Simulation summary

With rev-vdW-DF2, we obtain for selenious anhydride (Pmc2_1, No. 26) ((100) in-plane biaxial strain of -1.5%) (remark: doubtful: it relaxed to a cell whose proportions differ from the given one's by over 8%) a median energy of the optical transitions of 6.250 eV, an energy relative to the unstrained cell of 1.635 meV/atom and a mean in-plane stress, positive in tension of -0.901 GPa.
Calculations on BaAs2Nb2O9 (I4/mmm, No. 139) with rev-vdW-DF2 yield a median energy of the optical transitions of 5.324 eV.
Calculations on NaLiRaSnSe4 (I-4) (-2.4% biaxial strain in the (001) plane, other dimensions held) with PBEsol yield a median energy of the optical transitions of 5.060 eV, an energy relative to the unstrained cell of 9.710 meV/atom and a mean in-plane stress, positive in tension of -2.377 GPa.
Calculations on silicon(IV) chloride (I-43m, No. 217) (pressure: 1 GPa) with HSE06+BSE yield a median energy of the optical transitions of 9.786 eV.
With PBEsol, we obtain for silicon(IV) oxide (P6_322, No. 182) (-1.6% [11-20] uniaxial strain) a median energy of the optical transitions of 12.85 eV.
Calculations on anatase TiO2 (I41/amd) (-1.5% uniaxial strain along [100]) with optB88-vdW yield a median energy of the optical transitions of 5.022 eV, an energy relative to the unstrained cell of 1.956 meV/atom and a uniaxial stress, positive in tension of -3.523 GPa.
Calculations on β-plumbous oxide with DD-RSH-CAM yield a median energy of the optical transitions of 6.247 eV.
With HSE06+BSE, we obtain for Mg2Ga2O5 (P6_3/mmc, No. 194) a median energy of the optical transitions of 8.444 eV.